First-principles data

Formula  Space group  Case  Method  Remark  Result
cubic SrMn₇O₁₂  -  -  AM05  doubtful: it includes the strain energy of another functional's geometry  ΔEf -1.73 eV atom⁻¹
ordered Hf₀.₅Zr₀.₅Ta₂MoC₃  Pm, No. 6  -1.5% biaxial strain in the (010) plane  r2SCAN meta-GGA  -  maximum first-shell bond length around tantalum 2.202 Å; ε⊥ (normal to the (010) plane) 1.051 %